Within PBEsol ΔSCF on r2SCAN geometries, the S–S complex (S$_{\mathrm{C}}$–S$_{\mathrm{C}}$) in diamond (carbon) (charge 0, atom: S with 1 S at 1.63 Å and 3 C at 1.72 Å, part of the defect) (remark: such values missed their lab check, which had only other elements; one k-point can split like atoms by about 0.3 eV) is found to have a S 2p core-level shift with respect to S_C in the +2 charge state of -5.10 eV. Within r2SCAN ΔSCF, the H–H complex (H$_{\mathrm{i}}$–H$_{\mathrm{i}}$) in zinc-blende ZnS (charge 0, atom: S with 4 Zn at 2.32 to 2.37 Å, 2.8 Å from the defect) (remark: such values missed their lab check, which had only other elements) is found to have a S 2p BE shift vs. pristine crystal of -0.10 eV, a S 2p initial-state CLS vs. defect-free bulk of -0.08 eV and a final-state relaxation contribution to the S 2p BE shift from the perfect-lattice value of -0.02 eV. Within HSE06 ΔSCF on r2SCAN geometries, C on O's site next to S on O's site in monoclinic HfO2 (P21/c) (charge +2, on the O site with 3 Hf at 2.04 to 2.14 Å, atom: S with 1 C at 1.84 Å and 6 Hf at 2.41 to 3.35 Å, part of the defect) (remark: such values missed their lab check, which had only other elements) is found to have a S 2p core-level shift with respect to S_O in the 0 charge state of 1.79 eV.